With r²SCAN, we obtain for CuBeP (space group P4/nmm) (no spin) a bulk modulus B0 of 122 GPa.
With HSE, we obtain for TaAl3CuN5 (space group R3m, rhombohedral) a heat of formation of -1.15 eV/atom.
Calculations on La2SeS2 (space group Pnma, orthorhombic) with HSE yield a net magnetic moment μ of 0.00 μB/atom.
With r²SCAN, we obtain for Fe4YP2 (space group P42/mnm, tetragonal) a cell volume per atom of 13.9 Å³ per atom.